First-principles data

Formula & Case & Functional & Remark & Mixing enthalpy ΔH$_{mix}$ with respect to Mo$_{2}$SeS$_{3}$ and Mo$_{2}$Te$_{3}$Se in the same 2D structure [meV atom⁻¹] \\
\hline
Mo$_{2}$Te$_{2}$SeS & two-dimensional structure & LDA & doubtful: it includes the strain energy of another functional's geometry & 1.539 \\